tetragonal La3ZnIn2 (P4/mmm, no. 123), (001) in-plane biaxial strain of +2.25%, no out-of-plane cell relaxation by PBEsol (remark: without LO-TO splitting) => top optical phonon 109 cm-1